{"compound": "NaBaAgHfSe4", "space_group": "I-4", "method": "DFT-r2SCAN", "lowest optical-branch frequency at the BZ center (negative for an imaginary mode) [cm^-1]": 28.05}
{"compound": "tetragonal Hf3Ru2Cu", "space_group": "#123", "method": "DFT-PBEsol", "volume [Å³/atom]": 16.5}
{"compound": "rhombohedral Ga4BNP4", "space_group": "#160", "method": "DFT-r2SCAN", "volume [Å³/atom]": 16.7}
{"compound": "tetragonal Ti6Si2C", "space_group": "#123", "method": "DFT-r2SCAN", "volume [Å³/atom]": 14.6}
{"compound": "trigonal Lu3GeS2", "space_group": "#164", "method": "DFT-r2SCAN", "ΔH_f [eV per atom]": -1.76}
{"compound": "rhombohedral CdZn4S4Se", "space_group": "#160", "method": "Stillinger-Weber (force field)", "G_VRH [GPa]": 30.77, "VRH Young's modulus [GPa]": 82.11, "single-crystal elastic constant C11 [GPa]": 128.2, "single-crystal elastic constant C12 [GPa]": 61.65, "single-crystal elastic constant C13 [GPa]": 58.28, "single-crystal elastic constant C33 [GPa]": 129.7}
{"compound": "cubic ZrIr2In", "space_group": "#225", "method": "DFT-HSE06", "electronic DOS in a window of about ±0.2 eV centered on the Fermi energy [states/eV per atom]": 0.683}
{"compound": "monoclinic In4NSbAs2", "space_group": "#6", "method": "DFT-PBEsol", "volume [Å³/atom]": 25.7}